Simulation summary

Formula; System; Theory; Remark; Result
dangling bond of N3≡Ga• type near the SiO₂ interface with both polar faces of Al₀.₂₅Ga₀.₇₅N; 0.6 Å into the Al0.25Ga0.75N from interface 1, the metal face, (0001), of Al0.25Ga0.75N against SiO2, total charge 0, reaction: among the atoms of Ga-Cl + H2O, a step that breaks Al-Cl and forms Al-O; r2SCAN meta-GGA; "one path at one site in one model; a more direct path may be much lower; may include a change elsewhere in the stack; not checked against measurements"; energy of the transition state relative to the neutral passivated site alone and H2O in the gas 0.32 eV
trivalent Ge center back-bonded to two Ge atoms and one O atom near the Ge(001)/GeO₂ interface; 0.9 Å into the Ge from interface 1, total charge 0, reaction: among the atoms of Ge-Cl + H2O, a step that breaks Ge-Cl and O-H and forms Ge-O, Ge-Cl, Ge-O and O-H; HSE06 hybrid DFT; "one path at one site in one model; a more direct path may be much lower; may include a change elsewhere in the stack; not checked against measurements"; energy of the transition state relative to the neutral passivated site alone and H2O in the gas 0.68 eV
SiO₂ on Si₀.₇₅Ge₀.₂₅(001) strained to the silicon lattice; Si dangling bond (backed by two Si and one Ge, a model of the Pb1 centre) near the interface, 1.0 Å into the Si0.75Ge0.25 from interface 1, total charge 0, reaction: Si-F + H2O → Si-OH + HF; r²SCAN+rVV10; "one path at one site in one model; a higher saddle may be missing; not checked against measurements"; energy of the transition state relative to the neutral passivated site alone and H2O in the gas 0.97 eV
near-interface Si dangling bond with three O back-bonds at SiO₂/Si-strained Si₀.₅Ge₀.₅(001); 3.6 Å into the amorphous SiO2 from interface 2, total charge 0, reaction: Si-Cl + H2O → Si-OH + HCl; RPBE; "one path at one site in one model; not checked against measurements"; "energy of the transition state relative to the neutral passivated site alone and H2O in the gas 1.58 eV; energy of the final state relative to the neutral passivated site alone and H2O in the gas 0.33 eV"